PBEsol ΔSCF on r2SCAN+rVV10 geometries run on monoclinic ZrO2(-111) hydroxylated to 4.5 bridged OH groups/nm², Hf atom (in C16H41HfN4; bonded to 4 N, and to O of the surface) of reacted Hf(NEt2)4 (turned into C16H41HfN4 (with H from the slab, on O)), surface coverage 0.56 nm⁻² (remark: its lab check passed, but had no case like this; its calibration, in a metal, may not carry over; other products may be lower; less sure for a transition metal in a compound) finished: core-level Hf 4f7/2 binding energy (from the vacuum level of the adsorbate-free surface, calibrated to one measured line) = 19.73 eV
r2SCAN ΔSCF on r2SCAN+rVV10 geometries run on clean (001) face of HfO2 in the monoclinic phase, surface Hf atom (bonded to 5 O, and to P of the adsorbate; 0.9 Å below the adsorbate-free surface's top heavy atom) beside intact adsorbed PH3, surface coverage 0.95 nm⁻² (remark: its lab check passed, but had no case like this; the surface is metastable, as it has a lower form; its calibration, in a metal, may not carry over; less sure for a transition metal in a compound) finished: core-level Hf 4f7/2 binding energy (from the vacuum level of the adsorbate-free surface, calibrated to one measured line) = 22.06 eV
r2SCAN ΔSCF on r2SCAN+rVV10 geometries run on bare Si(111), with adatoms and rest atoms (2×2), Hf atom (bonded to 4 Cl, and to Si of the surface) of intact adsorbed HfCl4, surface coverage 0.65 nm⁻² (remark: its lab check passed, but had no case like this; the real surface's full reconstruction is left out; partly dissociated, with a bond stretched by over 18%; its calibration, in a metal, may not carry over; at best metastable, as a reacted form is lower; less sure, as electrons probably drifted into a level that the hole pulls down; less sure for a transition metal in a compound) finished: core-level Hf 4f7/2 binding energy (from the vacuum level of the adsorbate-free surface, calibrated to one measured line) = 21.72 eV
PBEsol ΔSCF on r2SCAN+rVV10 geometries run on In2O3(111) (bixbyite, clean surface), Hf atom (bonded to 4 Cl, and to O of the surface) of intact adsorbed HfCl4, surface coverage 0.56 nm⁻² (remark: its lab check passed, but had no case like this; partly dissociated, with a bond stretched by over 18%; its calibration, in a metal, may not carry over; at best metastable, as a reacted form is lower; less sure for a transition metal in a compound) finished: core-level Hf 4f7/2 binding energy (from the vacuum level of the adsorbate-free surface, calibrated to one measured line) = 21.61 eV
PBEsol ΔSCF on r2SCAN+rVV10 geometries run on bare TiN(100) surface, Hf atom (in C4H12HfN2; bonded to 2 N, and to N of the surface) of the adsorbed product of the step Hf(NMe2)3* → Hf(NMe2)2* + NMe2* (earlier: Hf(NMe2)4 dissociates at its bond to NMe2), surface coverage 0.86 nm⁻² (remark: its lab check passed, but had no case like this; the program warned about the relaxation's electronic state; its calibration, in a metal, may not carry over; the product may have lower forms; less sure for a transition metal in a compound) finished: core-level Hf 4f7/2 binding energy (from the Fermi level, calibrated to one measured line) = 14.69 eV
RPBE ΔSCF on r2SCAN+rVV10 geometries run on Ru(0001) slab with H adatoms in threefold fcc sites at full monolayer coverage, Hf atom (in a molecule with no bond to the surface; bonded to 3 N and 5 C) of intact adsorbed HfCp(NMe2)3, surface coverage 0.99 nm⁻² (remark: its lab check passed, but had no case like this; its calibration, in a metal, may not carry over; at best metastable, as a reacted form is lower; a charge-transfer final state, so the main line may lie higher; less sure for a transition metal in a compound) finished: core-level Hf 4f7/2 binding energy (from the Fermi level, calibrated to one measured line) = 15.07 eV
PBEsol ΔSCF on r2SCAN+rVV10 geometries run on Si0.5Ge0.5(100), with OH on each dimer's Si and H on its Ge, on alternate sides of the row, Hf atom (bonded to 4 N, and to O of the surface) of intact adsorbed Hf(NMe2)4, coverage 0.82 per nm² (remark: its lab check passed, but had no case like this; one random arrangement of the alloy; its calibration, in a metal, may not carry over; at best metastable, as a reacted form is lower; less sure, as electrons probably drifted into a level that the hole pulls down; less sure for a transition metal in a compound) finished: core-level Hf 4f7/2 binding energy (from the vacuum level of the adsorbate-free surface, calibrated to one measured line) = 19.76 eV